DFT results

compound & system & method & remark & result \\
\hline
Cl elimination from adsorbed cyclo[CH(SiCl$_{3}$)CHCHCHCH] to adsorbed cyclo[CH(SiCl$_{2}$)CHCHCHCH] plus adsorbed Cl on the Si-terminated CoSi$_{2}$(111) surface & - & r²SCAN+rVV10//rev-vdW-DF2 & not checked against measurements & ΔE of reaction with adsorbates at infinite separation -1.06 eV \\
NCCN* → CCN* + N* on Ru(10$\bar{1}$5) & - & RPBE//rev-vdW-DF2 & not checked against measurements & ΔE of reaction with adsorbates at infinite separation -1.38 eV \\
TaNCl$_{4}$* decomposition to TaCl$_{4}$* + N* on the N termination of ε-TaN(10$\bar{1}$1) & - & optB88-vdW//rev-vdW-DF2 & this method puts whole depositions too far uphill & ΔE of reaction with adsorbates at infinite separation -0.90 eV \\
hydroxylated m-ZrO$_{2}$($\bar{1}$11) with 4.5 bridging OH/nm² & reaction [C6H5N]H* + Hf(NMe2)4 → [C6H5N]Hf(NMe2)3* + HNMe2 (Hf(NMe2)4 = tetrakis(dimethylamido)hafnium) at a full inhibitor layer of aniline (bound by aniline + OH* → C6H6N* + H2O; 2.3 per nm²), less one molecule per cell,, cell footprint 1.33 nm² & ωB97M-V//r²SCAN+rVV10 & not checked against measurements & final-state energy with products adsorbed, relative to reactants at infinite separation -2.71 eV; overall reaction energy, separated reactants to separated products -3.06 eV \\